Q: What does MACE-MPA-0 (machine-learned potential) give for Li2ZnSi2O6 (P2)?
A: The shear modulus (Hill average) is 38.83 GPa, the Young's modulus (Hill average) is 102.2 GPa, the highest zone-centre vibration of the computed cell is 1031 cm⁻¹, the Poisson's ratio (Hill average) is 0.316, the longitudinal speed of sound in a polycrystal is 7.323 km/s and the transverse speed of sound in a polycrystal is 3.795 km/s.

Task: estimate the SevenNet-l3i5 (machine-learned potential) result for Al2LiNaO4 (C2/m).
Answer: shear modulus (Hill average) 86.87 GPa, Young's modulus (Hill average) 215.0 GPa, Poisson's ratio (Hill average) 0.237, longitudinal speed of sound in a polycrystal 8.652 km/s, transverse speed of sound in a polycrystal 5.078 km/s and elastic Debye temperature 802.4 K

Task: estimate the MACE-MPA-0+D3(BJ) (machine-learned potential) result for C4Ge3Si (P-43m).
Answer: shear modulus (Hill average) 116.9 GPa, Young's modulus (Hill average) 287.3 GPa, energy of mixing from SiC and GeC in the F-43m structure 15.56 meV/atom, Poisson's ratio (Hill average) 0.229, Vickers hardness (empirical estimate) 17.65 GPa and longitudinal speed of sound in a polycrystal 7.980 km/s

Task: estimate the PET-OMat-S (machine-learned potential) result for AgCoGe2 (Pmc21).
Answer: shear modulus (Hill average) 33.30 GPa, Young's modulus (Hill average) 89.24 GPa and highest zone-centre vibration of the computed cell 253.6 cm⁻¹

Task: estimate the Stillinger-Weber (force field) result for Cd3S4Zn (Pmm2).
Answer: shear modulus (Hill average) 35.79 GPa and Young's modulus (Hill average) 90.34 GPa

Task: estimate the WC result for Ga3InSb4 (P-43m).
Answer: shear modulus (Hill average) 25.72 GPa, Young's modulus (Hill average) 65.73 GPa, highest zone-centre vibration of the computed cell 212.8 cm⁻¹, energy of mixing from InSb and GaSb in the F-43m structure 12.22 meV/atom, Poisson's ratio (Hill average) 0.278 and Vickers hardness (empirical estimate) 3.884 GPa

Q: What does LAK give for InN4Sc3 (Pm-3m)?
A: The shear modulus (Hill average) is 140.7 GPa, the Young's modulus (Hill average) is 342.3 GPa, the energy of mixing from InN and ScN in the Fm-3m structure is 46.05 meV/atom, the Poisson's ratio (Hill average) is 0.217, the longitudinal speed of sound in a polycrystal is 8.588 km/s and the transverse speed of sound in a polycrystal is 5.165 km/s.

Q: What does PBE+D4 give for zinc-blende AlP (F-43m)?
A: The shear modulus (Hill average) is 47.43 GPa, the Young's modulus (Hill average) is 120.9 GPa, the elastic constant C11 is 131.3 GPa, the elastic constant C12 is 68.27 GPa, the elastic constant C44 is 62.38 GPa and the Poisson's ratio (Hill average) is 0.274.

Task: estimate the MACE-MPA-0 (machine-learned potential) result for cuprite Cu2O.
Answer: shear modulus (Hill average) 8.61 GPa, Young's modulus (Hill average) 25.19 GPa, elastic constant C11 130.9 GPa, elastic constant C12 107.3 GPa, elastic constant C44 6.95 GPa and Poisson's ratio (Hill average) 0.464
Experimentally, it has a shear modulus of 10.35 GPa (Cu2O type, Hill average from single-crystal elastic constants, ultrasonic pulse), a Young's modulus of 30.12 GPa (cuprite), a C11 of 121 GPa, a C12 of 105 GPa, a C44 of 10.9 GPa (cubic) and a Poisson's ratio of 0.455 (Cu2O type, Hill average from single-crystal elastic constants, ultrasonic pulse).

Q: What does DFT (LDA) give for Pb2S3SeSn2 (P4/mmm) (remark: doubtful)?
A: The shear modulus (Hill average) is 35.51 GPa, the Young's modulus (Hill average) is 90.04 GPa, the Poisson's ratio (Hill average) is 0.268, the longitudinal speed of sound in a polycrystal is 3.994 km/s, the transverse speed of sound in a polycrystal is 2.249 km/s and the elastic Debye temperature is 256.7 K.

Task: estimate the DFT (PBEsol) result for Li2GaAlO4 (C2221).
Answer: shear modulus (Hill average) 44.31 GPa and Young's modulus (Hill average) 114.6 GPa

Q: What does SevenNet-l3i5 (machine-learned potential) give for NiIr3 (Pm-3m)?
A: The shear modulus (Hill average) is 110.8 GPa, the Young's modulus (Hill average) is 298.4 GPa, the highest zone-centre vibration of the computed cell is 180.6 cm⁻¹, the energy of mixing from Ir and Ni in the Fm-3m structure is 22.00 meV/atom, the Poisson's ratio (Hill average) is 0.346 and the longitudinal speed of sound in a polycrystal is 4.933 km/s.